DFT results

Q: What does r2SCAN give for SnGaMn2 (space group P4/mmm)?
A: The formation energy is -0.03 eV/atom.

Q: What does r2SCAN give for Ta7Cu3O19 (space group P6_3/m)?
A: The formation energy is -2.67 eV/atom.